CO on Mo(111)
functional: detailed balance with unit sticking on RPBE//rev-vdW-DF2
remark: the same calculation in rev-vdW-DF2 missed its lab check on binding energies
desorption rate constant at 200 °C, log10(k/s⁻¹): 1.5
desorption rate constant at 300 °C, log10(k/s⁻¹): 4.0
desorption rate constant at 400 °C, log10(k/s⁻¹): 5.8